Computed values

Within RPBE//r²SCAN+rVV10, the reaction GeCl4(g) → GeCl3* + Cl* (dissociative adsorption; the two halves go to facing atoms of two dimer rows) at whichever two nearby dimer atoms give the lowest path (bare Ge and bare Ge) on 2×1 reconstruction of the clean Ge(001) surface (2.56 nm² cell) (remark: r2SCAN+rVV10 missed its lab check on barriers; a barrierless path may exist) is found to have an activation barrier relative to the adsorbed state of 0.18 eV, a relative energy of the transition state (zero = separated reactants) of 0.47 eV, a ΔE‡_rev of 1.51 eV and a ΔE‡_overall, largest rise from any state to a subsequent one of 0.47 eV.
Within HSE06-D3(BJ)//r²SCAN+rVV10, the reaction O-H* + ZrCl4 → O-ZrCl3* + HCl on amorphous HfO2 with 6.7 OH/nm² (1.19 nm² cell) (remark: r2SCAN+rVV10 missed its lab check on barriers; includes a surface proton's move; one patch of a glass that a learned potential made) is found to have an activation energy from the adsorbed state of 1.06 eV.
Within rev-vdW-DF2//r²SCAN+rVV10, the reaction O-H* + HfCp(OMe)3 → O-Hf(C5H5)(OMe)2* + MeOH (HfCp(OMe)3 = (cyclopentadienyl)trimethoxohafnium) on amorphous SiO2 with 4.1 OH/nm² (1.45 nm² cell) (remark: r2SCAN+rVV10 missed its lab check on barriers; one patch of a glass that a learned potential made; the slab has a lower form) is found to have an activation energy from the adsorbed state of 0.36 eV and a ΔE_TS (vs. separated reactants) of -1.00 eV.
Within HSE06-D3(BJ)//r²SCAN+rVV10, the ligand transfer O* + NbF5 → O-NbF4* + F*, which hands F to a top Zn atom (originally bonded to 3 O) on bare wurtzite ZnO(10-10) (1.34 nm² cell) (remark: not checked against measurements; a higher saddle may lie on the way) is found to have an activation barrier relative to the adsorbed state of 0.55 eV, an apparent activation barrier relative to the separated reactants of -2.30 eV and an activation barrier in the reverse direction of 0.23 eV.
Within RPBE//r²SCAN+rVV10, the etch step *RhF2 + *F → RhF3(g) (the Rh is an adatom, and takes F from the terrace) on Rh(111) with a terrace F density of 4.0 per nm² (0.99 nm² cell) (remark: not checked against measurements; its electronic state is in doubt; r2SCAN+rVV10's magnetism here may be an artefact) is found to have an activation energy of 0.42 eV and an E_TS − E_intermediate for the reverse step of 0.04 eV.
Within HSE06-D3(BJ)//r²SCAN+rVV10, the reaction N-H* + Ru(PhEt)(Et-chd) → N-Ru(PhEt)(Et-chd·H)* (Ru(PhEt)(Et-chd) = (1-ethyl-1,4-cyclohexadiene)(ethylbenzene)ruthenium) on a-Si3N4 with 4.3 NH2/nm² and 4.3 NH/nm² (1.16 nm² cell) (remark: r2SCAN+rVV10 missed its lab check on barriers; a lower path may exist; crowded by its periodic images; its edge-sharing tetrahedra may be unusually reactive; one patch of a glass that a learned potential made; the slab has a lower form) is found to have an activation energy from the adsorbed state of 2.04 eV.
The reaction Si-H* + SiH4 → Si-SiH3* + H2 on H-terminated Si(100)-(2×1), one H per surface dimer atom (1.18 nm² cell) was studied in HSE06-D3(BJ)//r²SCAN+rVV10 (remark: r2SCAN+rVV10 missed its lab check on barriers), where its activation energy from the adsorbed state equals 2.48 eV and its ΔE_TS (vs. separated reactants) equals 2.19 eV.
Within RPBE//r²SCAN+rVV10, the reaction SiH4(g) → SiH3* + H* (dissociative adsorption) at the two atoms of one dimer (bare Ge and bare Ge) on clean Si(001)-(2×1) whose top two atomic layers are Ge (2.36 nm² cell) (remark: r2SCAN+rVV10 missed its lab check on barriers) is found to have an activation barrier relative to the adsorbed state of 0.77 eV, a relative energy of the transition state (zero = separated reactants) of 0.86 eV, a ΔE‡_rev of 1.66 eV and a ΔE‡_overall, largest rise from any state to a subsequent one of 0.86 eV.
The etch step HBr(g) → Br (on 2 La) + H (on 1 O) (HBr splitting its H-Br bond, starting over La and O) on bare hexagonal La2O3(0001) (1.20 nm² cell) was studied in r²SCAN+rVV10 (remark: not checked against measurements; no saddle was found; the barrier from the intact adsorbed state is unknown), where its forward activation energy, relative to the initial state (IS) equals 0.00 eV.
Within rev-vdW-DF2 on r²SCAN+rVV10 geometries, the reaction Si-O + HF → Si-F + H-O of one molecule with one Si-O bond in amorphous Hf2Si2O5N2 (mean over 2 typical bonds) (remark: barely checked against measurements; a learned potential made the glass; probably about 0.2 eV too low, to judge by coupled cluster on molecules; the search is unsure in glasses with a metal; many such bonds gave no path; the molecule may have easier ways to react; at some sites the attacked bond doesn't fully break; at some sites a higher saddle may lie on the way; at some sites it includes the molecule's move from another atom, where it may react more easily) is found to have an activation barrier ΔE‡ referenced to the molecule's most stable precursor state at the bond of 1.19 eV.
Within rev-vdW-DF2//r²SCAN+rVV10, the reaction C6H17N2Si* + H2O → SiMe2(NMe2)2 + OH* at a full inhibitor layer of bis(dimethylamino)dimethylsilane (bound by SiMe2(NMe2)2 → SiC6H17N2* + ½ H2; 2.0 per nm²) on bare Mo(110) (1.54 nm² cell) (remark: r2SCAN+rVV10 missed its lab check on layers' densities and losses; includes a rearrangement of the surface) is found to have an activation energy from the adsorbed state of 0.58 eV.
The reaction Mo(cht)(CO)3 → Mo(cht)(CO)2* + CO* (Mo(cht)(CO)3 = tricarbonyl(cycloheptatriene)molybdenum) at a full inhibitor layer of butylphosphonic acid (bound by BuPO3H2 → PC4H10O3* + ½ H2; 5.6 per nm²), less one molecule per cell, on clean TiN(100) surface (1.78 nm² cell) was studied in rev-vdW-DF2//r²SCAN+rVV10 (remark: not checked against measurements; a surface atom is drawn up, over an unknown barrier; from a constrained structure, not a true saddle; its electronic state is in doubt), where its activation energy from the adsorbed state equals 8.85 eV.
The etch step *Ti + *OH + HBr(g) → *Ti-Br + H2O(g) (HBr turning OH into H2O; once the site has reacted with 1 HBr) on bare (101)-oriented anatase TiO2 surface (1.16 nm² cell) was studied in rev-vdW-DF2//r²SCAN+rVV10 (remark: not checked against measurements; the barrier may be largely the molecule's release from another site), where its activation barrier relative to the adsorbed reactants equals 0.56 eV, its transition state energy E_TS referenced to the free reactants equals -0.12 eV, its reverse barrier from the adsorbed products equals 0.50 eV and its overall activation barrier including desorption (largest uphill energy difference from any state to a later one) equals 0.72 eV.
Within r²SCAN+rVV10, the reaction O-H* + Hf(NMe2)4 → O-Hf(NMe2)3* + HNMe2 (first ligand exchange) on monoclinic ZrO2(-111) ALD starting surface with 4.5 bridging hydroxyls (OH) per nm² (1.33 nm² cell) (remark: this method missed its lab check on barriers) is found to have an activation barrier relative to the adsorbed state of 0.35 eV, a relative energy of the transition state (zero = separated reactants) of -2.64 eV, a reverse barrier from the adsorbed products of 0.72 eV and an overall barrier height, largest energy difference between any state and a later, higher one, counting desorption of 0.61 eV.
Within HSE06-D3(BJ)//r²SCAN+rVV10, the reaction H* + H* → H2(g) (recombinative desorption) at neighbouring atoms of two dimers in one row (Si-H and Ge-H) on Si0.75Ge0.25(001)-(2×1) at the Si in-plane lattice parameter (ε = −1.0%), otherwise clean (2.36 nm² cell) (remark: r2SCAN+rVV10 missed its lab check on barriers; one random arrangement of the alloy) is found to have an activation energy of 1.68 eV and a reverse barrier from the adsorbed products of 0.54 eV.
The reaction C (second layer) + Ge (top layer) → C (top layer) + Ge (second layer) (direct exchange between the top two layers; the two bonded atoms swap places directly, with no adatom or vacancy to help) on hydrogen-covered germanium (001) 2×1 surface (2.56 nm² cell) was studied in rev-vdW-DF2//r²SCAN+rVV10 (remark: not checked against measurements; a structure isn't fully relaxed; the path was followed in a higher electronic state), where its activation energy equals 2.48 eV, its ΔE‡_rev equals 3.30 eV and its ΔE‡_overall, largest rise from any state to a subsequent one equals 2.63 eV.
Within HSE06-D3(BJ)//r²SCAN+rVV10, the etch step (*F)2(*O)3AlF → the surface without it + AlF3(g) (AlF3 leaving; once the site has reacted with 3 HF) on clean (0001) facet of α-Al2O3 (1.37 nm² cell) (remark: not checked against measurements; it's only for a move to another site; the saddle may be that of another motion) is found to have an activation energy of 3.78 eV.
The reaction hexyne → C6H9* + H* (by C-H scission; hexyne = 3-hexyne) on clean (110) facet of W (1.13 nm² cell) was studied in RPBE//r²SCAN+rVV10 (remark: r2SCAN+rVV10 missed its lab check on barriers), where its activation energy from the adsorbed state equals 0.54 eV and its ΔE_TS (vs. separated reactants) equals -2.43 eV.
The reaction Hf(NMe2)4 → C8H23HfN4* + H* (by C-H scission; Hf(NMe2)4 = tetrakis(dimethylamido)hafnium) on clean NiAl(110) surface (0.92 nm² cell) was studied in optB88-vdW//r²SCAN+rVV10 (remark: r2SCAN+rVV10 missed its lab check on barriers; crowded by its periodic images), where its activation energy from the adsorbed state equals 1.14 eV and its ΔE_TS (vs. separated reactants) equals -1.23 eV.
Within r²SCAN+rVV10, the reaction HfI4 → HfI3* + I* on bare TiSi2(001) in the C54 phase (1.57 nm² cell) (remark: this method missed its lab check on barriers; other bonds change too; the saddle may be that of another motion; the slab has a lower form) is found to have an activation energy from the adsorbed state of 0.57 eV and a ΔE_TS (vs. separated reactants) of -4.28 eV.